DFT-LDA gives TaNbP2 (Cm) a mean atomic volume of 15 Å³ per atom. DFT (PBE) gives ordered Sn0.25Ge0.5Si0.25O2 (P2) a Hill shear modulus of 111.6 GPa, an E_Hill of 286.0 GPa, a Poisson's ratio (Voigt–Reuss–Hill average) of 0.281, a polycrystalline longitudinal elastic wave velocity v_l of 7.858 km s⁻¹, a transverse elastic wave velocity in the polycrystal of 4.337 km s⁻¹ and an elastic Debye temperature θ_D of 672.5 K.